Task: estimate the r2SCAN+U result for FeB4O7 (space group P21/m).
Answer: electric field gradient V_zz at Fe 23.0 ×10²¹ V/m² and EFG asymmetry parameter η at the Fe site 0.05

Q: What does r2SCAN give for Ca4Ni3Zn (space group Pmm2)?
A: The elastic stiffness constant C11 is 81.0 GPa, the elastic stiffness constant C12 is 26.5 GPa, the elastic stiffness constant C13 is 32.1 GPa, the elastic stiffness constant C22 is 68.2 GPa, the elastic stiffness constant C23 is 31.8 GPa and the elastic stiffness constant C33 is 56.8 GPa.

Task: estimate the r2SCAN shifted to the HSE06 gap result for cubic Co3MnSe4 (space group P-43m, cubic).
Answer: 589 nm absorption coefficient due to k-conserving transitions 26 per μm and maximum theoretical PV efficiency for a 0.5-micrometer-thick absorber (direct absorption only) 20.5 %

Task: estimate the r2SCAN result for tetragonal Sr3Lu2O5Br2 (space group I4/mmm, tetragonal).
Answer: electron mass m* in the basal (ab) plane 0.40 m₀ and electron m* (∥ c) 0.53 m₀

Q: What does r2SCAN give for monoclinic AuAs4 (space group P21/c, monoclinic)?
A: The ε_1 at 633 nm is 9.3 and the ε″(633 nm) is 17.

Q: What does r2SCAN+rVV10 give for rhombohedral Cs6SrBr8 (space group R-3, rhombohedral)?
A: The elastic stiffness constant C15 is -0.6 GPa.

Q: What does r2SCAN+rVV10 give for monoclinic YScC (space group C2/m, monoclinic) (remark: metallic, and in good metals electrons carry most of the heat)?
A: The Pugh ratio (K/G) is 1.86, the longitudinal sound velocity is 5.62 km s⁻¹, the speed of sound (transverse waves) is 3.15 km s⁻¹, the mean sound velocity v_m is 3.50 km s⁻¹, the Debye temperature (Θ_D) is 383 K and the minimum lattice thermal conductivity κ_min is 0.89 W/mK.

Task: estimate the r2SCAN+rVV10 shifted to the HSE06 gap result for LaIBr2 (space group Cmcm).
Answer: refractive index for 589 nm light polarised parallel to the a-axis 2.34, refractive index along the b axis at 589 nm 2.27 and refractive index n_c at 589 nm 2.23